| Formula | Case | Theory | Remark | Infrared intensity (per cell, field normal to the surface) [km/mol] |
|---|---|---|---|---|
| α-cristobalite SiO2(101) with 4.9 single silanols per nm² | band of the Si-O stretch of O bonded to Si and Sn (mixed with the Sn-O stretch of O bonded to Si and Sn; one mode per cell) at the reacting site after the step O-SiMe3* + Sn(NMe2)4 → O-Sn(NMe2)3* + SiMe3(NMe2) (earlier: SiMe3(NMe2) binds at O-H and loses NMe2 as HNMe2), 1.6 nm² cell | rev-vdW-DF2 | not checked against measurements; the product may have lower forms | 140 |